Computed values

According to r2SCAN+rVV10, Im-3m W(111) on I4/mmm Ba4Sb2O(001) has a shortest nearest-neighbour distance across the interface of 2.89 Å and a potential step due to the interface dipole of 1.81 eV.
According to r2SCAN+rVV10, Fd-3m C(111) covered by P-3m1 Co2AlSi2(0001) has a shortest nearest-neighbour distance across the interface of 1.93 Å.
According to r2SCAN+rVV10, Pm-3m Sr3BiN(110) covered by P4_2/mnm V8N(100) has a shortest nearest-neighbour distance across the interface of 1.81 Å and a potential step due to the interface dipole of 2.70 eV.
According to r2SCAN+rVV10, Fm-3m Ag(111) on R-3m Ba3As2O8(0001) has a shortest nearest-neighbour distance across the interface of 3.08 Å and a potential step due to the interface dipole of 1.90 eV.
At the r2SCAN+rVV10 level, I4/m XeIF7(001) covered by Fm-3m HoS(100) shows a shortest nearest-neighbour distance across the interface of 2.10 Å and a potential step due to the interface dipole of -3.96 eV.
According to r2SCAN+rVV10, Fm-3m CsF(100) covered by Fm-3m Ag(100) has a shortest nearest-neighbour distance across the interface of 2.94 Å and a potential step due to the interface dipole of 1.68 eV.
According to r2SCAN+rVV10, C2/m BiS2(10-1) covered by Fm-3m Ag(100) has a shortest nearest-neighbour distance across the interface of 2.54 Å.
According to r2SCAN+rVV10, Fd-3m ZnCr2O4(100) covered by P4/nmm LaOBr(001) has a shortest nearest-neighbour distance across the interface of 2.42 Å and a potential step due to the interface dipole of -0.106 eV.
At the r2SCAN+rVV10 level, F-43m InP(100) covered by Fm-3m VN(100) shows a shortest nearest-neighbour distance across the interface of 2.25 Å and a potential step due to the interface dipole of -0.456 eV.
According to r2SCAN+rVV10, P-4m2 CdZnTe2(001) [zincblende (100)] covered by Pbcn FeAl3Si2(001), coincidence cell 3 has a shortest nearest-neighbour distance across the interface of 2.42 Å and a potential step due to the interface dipole of 0.716 eV.
At the r2SCAN+rVV10 level, R-3m NaInSe2(10-14) covered by Pa-3 PdSb2(100) shows a shortest nearest-neighbour distance across the interface of 2.70 Å and a potential step due to the interface dipole of 0.446 eV.
At the r2SCAN+rVV10 level, I4/mmm In(110) on R-3m KPrTe2(0001), fit 3 shows a shortest nearest-neighbour distance across the interface of 3.13 Å and a potential step due to the interface dipole of 2.85 eV.
According to r2SCAN+rVV10, Fddd BaAu2P4(011) on Fd-3m Si(111) has a shortest nearest-neighbour distance across the interface of 2.23 Å.
According to r2SCAN+rVV10, P6_3/m Si3N4(0001) covered by P6_3mc Ru7B3(0001) has a shortest nearest-neighbour distance across the interface of 2.05 Å and a potential step due to the interface dipole of -0.428 eV.
According to r2SCAN+rVV10, P6_3mc MgTe(11-20) covered by P6_3/mmc Ti2GaC(0001) has a shortest nearest-neighbour distance across the interface of 2.75 Å and a potential step due to the interface dipole of 0.806 eV.
According to r2SCAN+rVV10, Pmn2_1 Cu2HgSiSe4(010) covered by P6_3/mmc Zr(10-10), coincidence cell 2 has a shortest nearest-neighbour distance across the interface of 2.57 Å and a potential step due to the interface dipole of -0.962 eV.
At the r2SCAN+rVV10 level, P2_1/m Zn3Mo2O9(001) covered by Fm-3m Ca(111) shows a shortest nearest-neighbour distance across the interface of 2.21 Å and a potential step due to the interface dipole of -0.729 eV.
According to r2SCAN+rVV10, I4_1/amd Mg2NF(001) covered by Fm-3m Pb(111) has a shortest nearest-neighbour distance across the interface of 2.64 Å and a potential step due to the interface dipole of 1.23 eV.
At the r2SCAN+rVV10 level, P-3m1 CaZn2P2(0001) covered by P6_3/mmc Ti2AlC(0001) shows a shortest nearest-neighbour distance across the interface of 2.53 Å and a potential step due to the interface dipole of 0.909 eV.
According to r2SCAN+rVV10, P6_3mc CdS(10-10) covered by P4/mmm MnIr(110) has a shortest nearest-neighbour distance across the interface of 2.33 Å and a potential step due to the interface dipole of -0.0264 eV.
At the r2SCAN+rVV10 level, P213 CoSi(111) on P-3m1 La2O2S(0001) shows a shortest nearest-neighbour distance across the interface of 1.71 Å and a potential step due to the interface dipole of 2.17 eV.
At the r2SCAN+rVV10 level, Fd-3m ZnFe2O4(100) on F-43m InP(100) shows a shortest nearest-neighbour distance across the interface of 2.12 Å and a potential step due to the interface dipole of 1.38 eV.
According to r2SCAN+rVV10, P2_1/m HfS3(001) covered by Fd-3m YNi2(110) has a shortest nearest-neighbour distance across the interface of 2.17 Å and a potential step due to the interface dipole of -0.950 eV.
At the r2SCAN+rVV10 level, I4/mcm TlInSe2(110) covered by Fm-3m Al(100) shows a shortest nearest-neighbour distance across the interface of 2.96 Å and a potential step due to the interface dipole of 0.424 eV.
According to r2SCAN+rVV10, P-4m2 AlInP2(100) [zincblende (110)] covered by Pm-3m ScPd3(110), coincidence cell 4 has a shortest nearest-neighbour distance across the interface of 2.31 Å and a potential step due to the interface dipole of -0.479 eV.
At the r2SCAN+rVV10 level, I4/mmm Ba2SnO4(001) covered by Fm-3m VN(100) shows a shortest nearest-neighbour distance across the interface of 2.38 Å and a potential step due to the interface dipole of 2.32 eV.
According to r2SCAN+rVV10, F-43m LiAlGe(110) covered by Fm-3m Ni(110) has a shortest nearest-neighbour distance across the interface of 2.42 Å and a potential step due to the interface dipole of 0.438 eV.
At the r2SCAN+rVV10 level, P4_2/nmc HfO2(001) covered by Pmmn Ag3Sn(001), coincidence cell 3 shows a shortest nearest-neighbour distance across the interface of 2.35 Å and a potential step due to the interface dipole of -0.0679 eV.
At the r2SCAN+rVV10 level, Fm-3m PbF2(111) covered by Pmmn RuB2(100) shows a shortest nearest-neighbour distance across the interface of 1.44 Å and a potential step due to the interface dipole of 1.16 eV.
According to r2SCAN+rVV10, Fm-3m MgO(100) on Fd-3m C(111) has a shortest nearest-neighbour distance across the interface of 1.48 Å.
At the r2SCAN+rVV10 level, Ia-3 Y2O3(110) covered by Im-3m V(110) shows a shortest nearest-neighbour distance across the interface of 1.88 Å and a potential step due to the interface dipole of 3.40 eV.
According to r2SCAN+rVV10, P-3m1 CaCd2P2(0001) covered by Fm-3m Al(111) has a shortest nearest-neighbour distance across the interface of 2.46 Å and a potential step due to the interface dipole of 0.113 eV.